{"formula": "non-crystalline HfO2 with 6.7 surface OH groups per square nanometer", "case": "reaction Hf(NMe2)4 → HfC8H24N4(H)* (in which the surface's O-H bond parts, with what it took from the surface in brackets; Hf(NMe2)4 = tetrakis(dimethylamido)hafnium) at a full inhibitor layer of trimethoxy(phenyl)silane (bound by SiPh(OMe)3 + H* → SiC8H11O2* + CH4O; 2.5 per nm²), at a gas pressure of 10 Pa, in a 1.19 nm² simulation cell", "xc": "transition-state theory on r2SCAN+rVV10", "remark": "not checked against measurements; a surface atom is drawn up, over an unknown barrier; an unconfirmed saddle; one patch of a glass that a learned potential made; with estimated vibrations", "Arrhenius activation energy of the reaction from the adsorbed state at 250 °C [eV]": 1.62, "log10 of the prefactor of the reaction from the adsorbed state in s⁻¹ at 250 °C": 9.9, "log k (base 10, k in s⁻¹) for the surface reaction from the adsorbed state at 250 °C": -5.7, "log10 of the forward rate per site in s⁻¹ at 250 °C, ignoring the reverse reaction": -15.9}
{"formula": "SiOCN glass (H atomic fraction 11%, model stoichiometry Si40O40N18C10H14)", "case": "reaction Si-C + H2 → Si-H + H-C of one molecule with one Si-C bond, at one 1.93 Å bond picked as typical, with the attacked Si bonded to 1 O, 1 N and 2 C, and the leaving C to 4 Si at angles of 102°, 107° and 113° to the bond, at the transition state", "xc": "r2SCAN+rVV10", "remark": "the glass is a bond-switching model; other bonds change too", "Bader effective charge of the Si being attacked [e]": 2.95, "QTAIM charge of the leaving C atom [e]": -2.43, "Bader charge on the attacking H atom of the molecule [e]": -0.51, "Bader effective charge of the H atom that undergoes transfer [e]": 0.08}
{"formula": "the gas-phase reaction Ru(dmbd)(CO)2 + SiH3NHSiH3 → RuH(N(SiH3)2)(dmbd)(CO)2", "case": "second reactant: a molecular model of an imide bridge; surface modeled: silicon nitride; dmbd: 2,3-dimethylbutadiene", "xc": "ωB97X-D3(BJ)", "activation entropy ΔS‡ at 298 K and 1 bar for the singlet pathway from isolated reactants [J/(mol K)]": -214.3, "zero-point energy correction to the activation enthalpy from separated reactants (singlet pathway) [kJ/mol]": -3.1}
{"formula": "(10-10) slab in vacuum with 6 cation layers cleaved from bulk wurtzite ZnO (space group P6_3mc)", "case": "2×1 cell, with 1 × (O replaced by 2 F) on each face per 34 Å² cell", "xc": "one-shot HSE06 on r2SCAN+rVV10 orbitals and geometries", "remark": "not checked against measurements; the k-mesh can miss a band edge", "electron affinity (EA) based on the bulk conduction band edge, averaged over the top and bottom surfaces [eV]": 5.54}